Relaxed structures from a DFT study of the ligand transfer F* + SiCl4 → Cl* + SiFCl3, which hands Cl to a top Hf atom (originally bonded to 5 F and 3 O; already with 2 Cl in place of as many F; already 2.8 Å from its original site) on fluorinated monoclinic HfO2(-111), with 18.3 F per nm²

They can include metastable forms and reference structures, such as a clean host or a free molecule. Learned potentials proposed many of the starting structures, and made any amorphous part.

A slab (Cl6F46Hf36O48Si), relaxed in r2SCAN+rVV10 with the first 48 atoms held:
137
Lattice="11.8704 0 0 -4.9449 11.0328 0 0 0 27.5" pbc="T T F"
F 9.338 1.95 6.002
F 3.736 5.632 6
F -1.868 9.308 6
F 6.496 1.331 6.55
F 0.893 5.012 6.549
F 7.156 8.689 6.55
F 2.478 2.904 6.79
F 8.741 6.584 6.793
F 3.136 10.257 6.793
F -0.059 2.375 6.91
F 6.208 6.051 6.912
F 0.603 9.726 6.913
F 7.902 3.656 7.112
F 2.297 7.333 7.113
F -3.308 11.009 7.113
F 10.588 0.273 7.436
F 4.982 3.952 7.436
F -0.624 7.63 7.437
O 4.238 0.622 7.831
Hf 9.644 2.478 7.787
O -1.368 4.301 7.831
Hf 4.039 6.155 7.787
O 4.898 7.978 7.832
Hf -1.566 9.832 7.786
Hf 6.326 0.195 8.047
Hf 0.721 3.875 8.045
Hf 6.986 7.552 8.046
Hf 3.796 2.488 8.232
Hf -1.809 6.166 8.234
Hf 4.457 9.844 8.233
F 8.348 0.873 8.5
F 2.743 4.551 8.499
F -2.862 8.229 8.502
Hf 0.484 0.349 8.714
Hf 6.749 4.027 8.713
Hf 1.143 7.705 8.713
F 1.806 2.053 8.871
O 5.873 2.157 8.941
F 8.072 5.729 8.873
O 0.267 5.835 8.941
F 2.467 9.407 8.875
O 6.533 9.512 8.942
O -0.677 2.062 9.205
O 5.588 5.74 9.205
O -0.017 9.419 9.206
O 8.494 3.226 9.455
O 2.889 6.904 9.455
O -2.716 10.583 9.456
O 3.788 2.907 10.193
O -1.781 6.594 10.17
O 4.485 10.293 10.162
O 6.583 0.212 10.471
O 0.995 3.854 10.504
O 7.28 7.559 10.471
O 0.214 0.265 10.795
O 6.483 3.935 10.826
O 0.867 7.614 10.817
Hf 5.465 1.997 11.117
Hf -0.076 5.653 11.122
Hf 6.143 9.322 11.087
Hf -0.282 2.305 11.243
O 4.879 7.766 11.186
O 4.194 0.426 11.304
O -1.381 4.09 11.317
Hf 5.981 5.996 11.295
Hf 0.388 9.669 11.295
Hf 8.538 3.496 11.516
O 4.051 5.345 11.55
Hf 2.935 7.133 11.513
Hf -2.678 10.855 11.487
O 9.638 1.694 11.58
O -1.571 9.064 11.577
Hf 8.355 0.105 11.698
Hf -2.839 7.466 11.697
Hf 2.756 3.796 11.809
O 8.053 5.557 11.985
O 2.438 9.216 11.953
O 1.733 1.831 12.058
O 7.207 1.881 12.321
O 1.67 5.586 12.285
O -3.965 9.277 12.278
O -1.177 6.545 12.647
O 4.433 2.842 12.723
O 5.119 10.191 12.651
F -0.293 2.523 13.33
O 6.019 6.297 13.344
O 0.521 10.017 13.331
O 3.449 7.524 13.511
O 8.582 3.642 13.581
O -2.329 10.96 13.751
O 3.095 11.025 13.83
O -3.238 7.313 13.887
O 2.299 3.617 13.975
F 0.846 7.469 13.971
Hf 7.733 5.428 14.098
Hf 2.242 9.093 14.08
Hf 1.382 1.683 14.23
O 0.188 0.036 14.263
F 6.292 3.779 14.328
F -0.029 5.002 14.289
Hf -3.519 9.327 14.428
Hf 7.697 2 14.45
F 5.611 1.366 14.628
Hf -1.166 6.857 14.629
Hf 5.187 10.778 14.616
F 6.288 8.68 14.66
Hf 4.304 3.325 14.755
O -1.478 8.834 14.835
O 3.941 5.262 14.934
Hf 1.819 5.525 14.976
Hf 4.853 7.047 15.015
Hf -0.594 10.649 14.981
O 9.615 1.598 15.057
F 3.236 1.618 15.338
F -2.439 5.451 15.339
F 3.987 9.221 15.324
F 6.677 6.036 15.711
F 1.163 9.687 15.71
F 2.614 7.267 15.758
F 0.688 2.156 15.922
F 8.022 3.318 16.136
F 0.211 6.523 16.098
F 7.532 0.984 16.294
F -3.681 9.606 16.297
F 5.012 3.141 16.515
F 1.918 4.499 16.538
F -0.921 10.699 16.843
F 4.984 7.425 16.872
F -2.156 7.414 17.009
Hf 9.237 1.988 17.193
Cl 5.553 10.88 17.209
Cl -1.124 3.656 17.715
Si -2.403 7.309 18.597
Cl 8.024 5.935 18.833
Cl 8.185 1.72 19.234
Cl -2.976 9.103 19.267
Cl -0.655 6.763 19.411
